Computed values

CrSnO4 (I-4m2), (100) surface, 7.6 Å film
functional: r2SCAN+rVV10
ionisation energy: 5.86 eV

WMo2S6 (Cm), freestanding sheet, 1 layer
functional: r2SCAN+D3(BJ)
ionisation energy: 6.07 eV

Cs2CdGeTe4(100) surface (I-42m), 9.0 Å film
functional: HISS+SOC
ionisation energy: 5.66 eV

Pt3TeS4Se, Se_S⁰ (site 2 of 2) in a sheet, 36-atom cell
functional: r2SCAN+rVV10
remark: doubtful
ionisation energy: 5.64 eV

Sc4C2SSe(11-20) surface (P-6m2), 8.6 Å film
functional: r2SCAN+SOC
ionisation energy: 4.36 eV

Mo2SSe2Te, O_S in a sheet, 1 in 6
functional: HISS
remark: doubtful
ionisation energy: 5.93 eV

ZrP2O6F2 (P-3m1), freestanding sheet, 2 layers
functional: r2SCAN-L
ionisation energy: 7.94 eV

Ga2Al3PAs4 (R3m), (11-20) surface, 8.0 Å film
functional: DFT-PBEsol
ionisation energy: 5.30 eV

Ba2CN2Br2(010) surface (C2/m), 11.5 Å film
functional: DFT-r2SCAN
ionisation energy: 4.69 eV

Pt4S3Se5 (Pm), freestanding sheet, 2 layers
functional: DFT-r2SCAN
remark: doubtful
ionisation energy: 5.35 eV

MgMoO4 (C2/c), freestanding sheet, 1 layer
functional: HSE06+D3
ionisation energy: 9.19 eV

In4AlGa3S6Se2, sheet
functional: DFT-r2SCAN
ionisation energy: 6.38 eV

CsAsF4(100) surface (C2), 7.6 Å film
functional: HSEsol+SOC
ionisation energy: 7.76 eV

Rb2Cu2ZrS4(010) surface (C2/m), 7.6 Å film
functional: r2SCAN+rVV10
ionisation energy: 4.29 eV

AgH3NBr(010) surface (P2_1/m), 11.8 Å film
functional: r2SCAN+D3(BJ)-ATM
ionisation energy: 5.38 eV

MgCN2(11-20) surface (P6_3/mmc), 8.1 Å film
functional: vdW-DF-cx
ionisation energy: 5.22 eV

alpha-V2O5(100) surface, 7.1 Å film
functional: DFT (LDA)
ionisation energy: 7.98 eV

YMoN3(001) surface (C2/c), 11.5 Å film
functional: N12
ionisation energy: 5.41 eV

BaH4O2Br2(001) surface (C2/c), 7.6 Å film
functional: DFT-r2SCAN
ionisation energy: 6.75 eV

SrCaMgAsSb (Cmc21), (100) surface, 6.7 Å film
functional: BLYP
ionisation energy: 2.95 eV

RbTiSe2, slab model of the (001) surface, about 8 Å thick (on the ordered crystal's own axes), with S for the outermost Se
functional: HISS
ionisation energy: 5.31 eV

Ga2Al2PSb3(010) surface (Cm), 6.3 Å film
functional: DFT-HSE06
ionisation energy: 5.31 eV

Ni2PtF8, slab model of the (001) surface, about 8 Å thick (on the ordered crystal's own axes)
functional: AM05
remark: not the ground state
ionisation energy: 6.57 eV

ZnInAsTe(11-20) surface (R3m), 8.6 Å film
functional: HSEsol+SOC
ionisation energy: 5.44 eV

AgCuF3 (Pnma), (100) surface, 8.3 Å film
functional: DFT-r2SCAN
remark: doubtful
ionisation energy: 6.49 eV

Sb6Se2Te7 (Cm), freestanding sheet, 1 layer
functional: rVV10
remark: doubtful
ionisation energy: 5.19 eV

BaS3(100) surface (Aea2), 13.7 Å film
functional: DFT-PBEsol
ionisation energy: 4.32 eV

Cd2HgO3(010) surface (Imm2), 21.7 Å film
functional: DFT-PBEsol
ionisation energy: 5.75 eV

GaAlAsSb(11-20) surface (R3m), 8.4 Å film
functional: DFT (LDA)
ionisation energy: 5.03 eV

thortveitite-type Sc2Ge2O7(110) surface (C2/m), 10.3 Å film
functional: DFT-PBEsol
ionisation energy: 7.37 eV

MgCd2S3 (Immm), (010) surface, 10.7 Å film
functional: r2SCAN+rVV10
ionisation energy: 5.41 eV

Pb7S5Se2(100) surface (P-1), 8.2 Å film
functional: DFT-r2SCAN
ionisation energy: 4.90 eV